DFT results

* PF adsorbed on Rh(100): rev-vdW-DF2 smallest bond length between P of the adsorbate and Rh of the surface 2.29 Å, internal F-P bond length of the adsorbate 1.60 Å